DFT results

low-density a-InGaZnO4 containing one V_O, ρ = 5.53 g cm⁻³, 168-atom supercell, sample 8; DD-PBE0 + transition-state theory with r2SCAN prefactors (remark: a learned potential made the glass; not checked against measurements); log10 of the defect's diffusivity in cm²/s (at 100 °C, Fermi level at the conduction band minimum, with trapping at charge 0): -35.0; log10 of the defect's diffusivity in cm²/s (at 200 °C, Fermi level at the conduction band minimum, with trapping at charge 0): -28.0; log10 of the defect's diffusivity in cm²/s (at 300 °C, Fermi level at the conduction band minimum, with trapping at charge 0): -23.5; log10 of the defect's diffusivity in cm²/s (at 400 °C, Fermi level at the conduction band minimum, with trapping at charge 0): -20.3
otherwise uncovered (110) surface of AlAs, reaction AsH3(g) + CH3* → AsH2* + CH4(g) (exchange with a surface group; the molecule's H atom bonds to the surface group's C atom, and the rest of the molecule stays on the surface) at a surface Al atom, with an H-terminated As neighbour, 1.36 nm² supercell; HSE06-D3(BJ)//r2SCAN+rVV10 (remark: not checked against measurements); adsorption energy before reaction (negative if bound): -1.13 eV; reaction energy (from the separated reactants to the separated products): -0.56 eV; reaction energy (from the separated reactants to the adsorbed products, before desorption): -0.89 eV; desorption energy of the gaseous product: 0.33 eV
TiN(100) (clean surface), reaction [C4H7O]* + Ru(PhEt)(Et-chd) → [C4H7O]Ru(PhEt)* + Et-chd (Ru(PhEt)(Et-chd) = (1-ethyl-1,4-cyclohexadiene)(ethylbenzene)ruthenium) at a full inhibitor layer of butanal (bound by butanal → C4H7O* + ½ H2; 5.6 per nm²), 1.78 nm² supercell; optB88-vdW//r2SCAN+rVV10 (remark: not checked against measurements; from a constrained structure, not a true saddle); transition-state energy (relative to the separated reactants): 4.29 eV
monoclinic hafnia, complex formed by a missing oxygen atom and carbon replacing oxygen, charge -1, spin 1/2, on the O site with 4 Hf at a mean 2.20 Å and the O site with 3 Hf at a mean 2.08 Å, about C1 symmetry, nucleus: O with 4 Hf at 2.10 to 2.26 Å, 2.1 Å from the atom with the most spin; PBEsol on HSE06 geometries; isotropic ¹⁷O hyperfine coupling a: -7.63 MHz; axial ¹⁷O hyperfine coupling b (A∥ = a + 2b): -1.62 MHz; quadrupole coupling eQVzz/h of ¹⁷O: -0.78 MHz; net spin on the atom (in its Voronoi cell): 0.012 electrons
the gas-phase dissociation Sn(SiCl3)Cl3 → Sn(SiCl3)Cl2 + Cl; B2GP-PLYP-D3(BJ)//ωB97X-D3(BJ) (remark: not checked against measurements); bond dissociation energy at 0 K: 3.58 eV
a bilayer of α-In2Se3-type In2S3 (fourfold side down) in AbBcA BcCaB stacking, sites lettered from the bottom, anions in capitals; LDA (remark: not checked against measurements; rough, as the gap is nearly or fully closed; a layer's own planes slip at some shifts, so it may keep its form only by symmetry); interlayer spacing between the facing atomic planes: 2.734 Å; electrostatic potential step (vacuum above minus below): -2722.1 mV; interlayer shear mode of rigid layers: 17.4 cm-1; interlayer breathing mode of rigid layers: 25.3 cm-1
Ca/Si co-substituted wurtzite GaN with cation-site fractions of 25% Ca and 25% Si, zero stress, one Ga24Ca12Si12N48 special quasirandom structure (SQS); GGA-PBEsol (remark: not checked against measurements); electromechanical coupling kt²: 5.5 %
second intermediate in the aqueous cleavage of the Si-O bond of SiH(OSiH3)2-OSiH3 (a cluster model of hydrogen silsesquioxane) by HF, 3 further explicit waters, etchant at 1 mol/L, associative path; at this point: adduct; B3LYP-D4/C-PCM; Si-O distance (bond to the leaving group): 1.955 Å; Si-F distance (new bond): 1.703 Å; angle between the new bond and the bond to the leaving group: 178 degrees
C guest atom in an interstitial hole of the asymmetric 86° (8 -9 1 5)/(4 -3 -1 -15) grain boundary of A3 (hcp) Ru, number 80 of 84 candidate sites, most stable first, ranked by a machine-learned force field, solute areal density 0.97 nm⁻²; LAK + Landauer transport (remark: the same calculation in r2SCAN missed its lab check on pure metals' clean boundaries); specific resistance added to the clean boundary's: 0.041 fΩ m²; specific resistance: 0.863 fΩ m²; mean electron reflection probability (incident from the (8 -9 1 5) grain): 55.8 %; mean electron reflection probability (incident from the (4 -3 -1 -15) grain): 61.6 %; Landauer conductance per area: 0.6797 ×10¹⁵ S/m²
wurtzite AlN with La on 16.7% of the cation sites, (0001) film at +3% biaxial strain, one quasi-random Al40La8N48 cell, single domain; GGA-PBEsol (remark: not checked against measurements); elastic constant C11: 236 GPa; elastic constant C12: 96 GPa; elastic constant C13: 97 GPa; elastic constant C33: 237 GPa; elastic constant C44: 82 GPa
copper (Fm-3m, cubic), under uniaxial tension along [100], all other stress components relaxed; RPBE (remark: not checked against measurements; in r2SCAN an instability sets in before the peak); engineering tensile strain at the peak stress: 35 %
OH-terminated amorphous Al2O3 (7.2 OH nm⁻²), dichlorobis(cyclopentadienyl)hafnium adsorbed, 1.11 nm² supercell; transition-state theory on r2SCAN+rVV10 (remark: not checked against measurements; one patch of a glass that a learned potential made; the slab has a lower form); Arrhenius activation energy of molecular desorption (250 °C): 1.28 eV; log10 of the prefactor of molecular desorption in s⁻¹ (250 °C): 18.5; log10 of the rate constant of molecular desorption in s⁻¹ (150 °C): 3.2; log10 of the rate constant of molecular desorption in s⁻¹ (250 °C): 6.2; log10 of the rate constant of molecular desorption in s⁻¹ (350 °C): 8.1; log10 of the rate constant of molecular desorption in s⁻¹ (450 °C): 9.5
iodine transfer from adsorbed SiI2N(C(CH3)(NCH3))(CH3) to the Ni-terminated δ-Ni2Si(100) surface (b < a < c cell) leaving adsorbed SiIN(C(CH3)(NCH3))(CH3); optB88-vdW//rev-vdW-DF2 (remark: the same calculation in rev-vdW-DF2 missed its lab check); activation barrier from the adsorbed reactant: 0.04 eV
polar orthorhombic (Pca21) Hf0.5Zr0.5O2 with In on 6.25% of the cation sites and Ta on 6.25% of the cation sites, stress-free, one quasi-random Hf14Zr14In2Ta2O64 cell, single domain, axis 1 the long one and 3 along the polarization as counted from fluorite; LDA (remark: not checked against measurements); piezoelectric constant d33: -2.9 pm/V; piezoelectric constant d31: -2.0 pm/V; piezoelectric constant d32: -1.9 pm/V; piezoelectric constant d15: -2.1 pm/V; piezoelectric constant d24: 8.1 pm/V; piezoelectric constant d33,f of a clamped film (along c): -4.27 pm/V
pristine Rh(111), C atom (bonded to 3 H and B, and to Rh of the surface; one of 3 alike) of intact adsorbed BMe3, surface concentration Γ = 1.01 nm⁻²; r2SCAN ΔSCF on r2SCAN+rVV10 geometries (remark: not checked against measurements); core-level C 1s binding-energy shift (relative to C bonded to 3 H and B in gaseous BMe3, after adding the adsorbate-free surface's work function): -1.15 eV; initial-state part of the C 1s shift (relative to C bonded to 3 H and B in gaseous BMe3, after adding the adsorbate-free surface's work function): 1.89 eV; final-state (screening) part of the C 1s shift (relative to C bonded to 3 H and B in gaseous BMe3, after adding the adsorbate-free surface's work function): -3.04 eV
InP (F-43m), As on P's site at the intrinsic stacking fault on (111), charge 0; r2SCAN (VASP) (remark: not checked against measurements); segregation energy (on the site nearest the fault plane, negative if bound): 0.000 eV; segregation energy (on the lowest site near the fault, negative if bound): -0.001 eV